Calculated properties

When amorphous Ti36Al54C10 (melt-quenched) is calculated with r2SCAN on PBEsol geometries (remark: some light atoms bonded to each other; a learned potential made the glass), the density of states at the Fermi level is 0.56 states/(eV atom).

We ran r2SCAN ΔSCF on scandium at the zirconium position in baddeleyite (ZrO2) (charge -1, atom: Zr with 7 O at 2.01 to 2.30 Å, 3.9 Å from the defect) (remark: such values missed their lab check, which had only other elements) and found that its change in zirconium 3d binding energy from its perfect-crystal value is -0.25 eV, its Zr 3d BE shift due to initial-state effects, relative to the perfect lattice is -0.25 eV and its core-hole screening component of the zirconium 3d XPS chemical shift vs. the defect-free crystal is 0.00 eV.